Simulation summary

| Formula | Case | Theory | Remark | VBO vs. wurtzite phase, anion-site alignment [eV] | LUMO level relative to the wurtzite phase's LUMO, aligned at the anions [eV] |
|---|---|---|---|---|---|
| planar-constrained hexagonal h-GaN with 12.5% of the cations replaced by Mg and 12.5% by Si | stress-free, one quasi-random Ga36Mg6Si6N48 cell | HSE06 on r2SCAN+rVV10 geometries | not checked against measurements | 0.23 | 0.03 |
| Zn/Ti co-doped rocksalt AlN with 16.7% Zn and 16.7% Ti on the cation sites | stress-free, one quasi-random Al32Zn8Ti8N48 cell | HSE06 on r2SCAN+rVV10 geometries | not checked against measurements | 0.22 | -0.31 |
| In-substituted Al₀.₆₇Sc₀.₃₃N in the zinc blende structure, with an In cation site fraction of 16.7% | stress-free, one quasi-random Al24Sc16In8N48 cell | HSE06 on r2SCAN+rVV10 geometries | not checked against measurements | -0.13 | -0.20 |
| planar-constrained hexagonal h-AlN with 41.7% of the cations replaced by Lu | stress-free, one quasi-random Al28Lu20N48 cell | HSE06 on r2SCAN+rVV10 geometries | not checked against measurements | 1.12 | -0.39 |
| Lu-substituted Ga₀.₇₅Sc₀.₂₅N in the zinc blende structure, with a Lu cation site fraction of 4.17% | stress-free, one quasi-random Ga34Sc12Lu2N48 cell | HSE06 on r2SCAN+rVV10 geometries | not checked against measurements | -0.12 | -0.21 |
| rock salt Zn0.67Mg0.33O with Y on 4.17% of the cation sites and compensating vacancies on 2.08% of the cation sites | stress-free, one quasi-random Zn29Mg16Y2O48 cell | HSE06 on r2SCAN+rVV10 geometries | not checked against measurements | 0.14 | 0.55 |
| zinc and tantalum co-doped zinc blende AlN, 8.33 at.% Zn and 4.17 at.% Ta on the cation sublattice | stress-free, one quasi-random Al42Zn4Ta2N48 cell | HSE06 on r2SCAN+rVV10 geometries | not checked against measurements | 0.91 | -0.72 |
| O-doped rock-salt (Fm3̄m) AlN with 6.25% O on the anion sublattice and 2.08% charge-compensating vacancies on the cation sublattice | stress-free, Al47N45O3 cell | HSE06 on r2SCAN+rVV10 geometries | not checked against measurements | -0.07 | 1.35 |
| In-substituted Al₀.₇₅Sc₀.₂₅N in the zinc blende structure, with an In cation site fraction of 4.17% | stress-free, one quasi-random Al34Sc12In2N48 cell | HSE06 on r2SCAN+rVV10 geometries | not checked against measurements | -0.19 | -0.81 |
| B1-phase Al₀.₆₇Sc₀.₃₃N with Lu occupying 16.7% of cation sites | stress-free, one quasi-random Al24Sc16Lu8N48 cell | HSE06 on r2SCAN+rVV10 geometries | not checked against measurements | 1.07 | -1.26 |
| La-substituted Al₀.₈₃Sc₀.₁₇N in the zinc blende structure, with a La cation site fraction of 16.7% | stress-free, one quasi-random Al32Sc8La8N48 cell | HSE06 on r2SCAN+rVV10 geometries | not checked against measurements | -0.03 | -0.11 |
| Li/In co-doped rocksalt ZnO with 4.17% Li and 4.17% In on the cation sites | stress-free, one quasi-random Zn44Li2In2O48 cell | HSE06 on r2SCAN+rVV10 geometries | not checked against measurements | -0.04 | 0.30 |
| cubic rocksalt (B1) GaN doped with germanium on 6.25% of the cation sites, charge-balanced by vacancies on 2.08% of the cation sites | stress-free, one quasi-random Ga44Ge3N48 cell | HSE06 on r2SCAN+rVV10 geometries | not checked against measurements | -1.00 | -1.22 |
| planar-constrained hexagonal h-Al₀.₆₇Sc₀.₃₃N with 4.17% of the cations replaced by Y | stress-free, one quasi-random Al30Sc16Y2N48 cell | HSE06 on r2SCAN+rVV10 geometries | not checked against measurements | 1.29 | -0.68 |
| zinc blende GaN with Ca on 25% of the cation sites and Ti on 25% of the cation sites | stress-free, one quasi-random Ga24Ca12Ti12N48 cell | HSE06 on r2SCAN+rVV10 geometries | not checked against measurements | 0.24 | -0.36 |
| calcium and hafnium co-doped zinc blende AlN, 8.33 at.% Ca and 8.33 at.% Hf on the cation sublattice | stress-free, one quasi-random Al40Ca4Hf4N48 cell | HSE06 on r2SCAN+rVV10 geometries | not checked against measurements | 0.08 | -0.52 |